First-principles data

G0W0 from r²SCAN predicts that Ge$_{6}$S$_{7}$ in #63 (start: r²SCAN) has a minimum direct band gap E$_{g}$ (G0W0 on r2SCAN) of 1.82 eV and a smallest vertical gap minus band gap by single-shot GW on r2SCAN orbitals of 0.07 eV.